Simulation summary

Calculations on tetragonal molybdenum digermanide with AM05 yield a DOS near E_F (about ±0.4 eV) of 0.274 states/eV per atom. With GFN1-xTB (tight binding), we obtain for a neutral vacancy on the carbon sublattice (V_C) (site 4 of 4) in GeSi9C4 in #8 (42-atom host supercell) a DOS near E_F (about ±0.4 eV) of 0.180 states/eV per atom. Calculations on WC-type molybdenum mononitride with DFT-PBEsol yield a DOS near E_F (about ±0.4 eV) of 0.541 states/eV per atom. Calculations on molybdenum in #229 with DFT-PBEsol yield a DOS near E_F (about ±0.4 eV) of 0.660 states/eV per atom.